DFT results

Compound; Space group; Functional; Average volume per atom [A^3/atom]
NaAgO2; C2/m; MACE-MPA-0 (machine-learned potential); 13.7